At the PET-MAD-S 1.6+D3(BJ) (machine-learned potential) level, YSO in Cmce, #64 shows an atomic volume of 16 Å^3/atom.